Computed values

DFT-r2SCAN predicts that MgHfCu2Ga2 (P-3m1) has an average DOS within approximately ±0.2 eV of the Fermi level of 0.253 states/eV per atom, a direction-averaged Drude plasma frequency of 5.485 eV, an intraband plasma frequency ωp (E ∥ ab) of 5.325 eV, an intraband plasma frequency ωp (E ∥ c) of 5.793 eV, a (ρλ)_avg over directions of 13.79 10⁻¹⁶ Ω m² and a product of resistivity and electron mean free path in the ab plane of 14.42 10⁻¹⁶ Ω m².
DFT-HSE06 predicts that monoclinic Ca₂S₃O₃ (C2, monoclinic) (remark: doubtful: the cell and its end members may not have kept one structure) has a mixing enthalpy with respect to Aea2 CaO₃ and Aea2 CaS₃ of -216.1 meV per atom.
SCAN gives monoclinic Li₂TeIBr₅ (Cm, monoclinic) (remark: doubtful: it includes the strain energy of another functional's geometry) a mixing enthalpy with respect to P3̄1m Li₂TeI₆ and P3̄1m Li₂TeBr₆ of 2.804 meV per atom.
r²SCAN+D3(BJ) predicts that monoclinic NbTa₂S₆ (Cm, monoclinic) has a V/N of 19 A^3/atom.